compound  symmetry  system  method  remark  maximum zone-center phonon frequency (no LO-TO splitting) [1/cm]
monoclinic ZrW2S5Se  #8  under biaxial strain of +0.75% in the (001) plane  rVV10  without LO-TO splitting  402